Calculated properties

With RPBE, we obtain for Ta at the Σ17 (530)[001] symmetrical tilt grain boundary in body-centred cubic Mo (one solute per 0.87 nm² of boundary area) (remark: the same calculation in r2SCAN missed its lab check) a lowest segregation energy, referenced to a substitutional site in bulk Mo (negative values favour segregation) of -0.08 eV.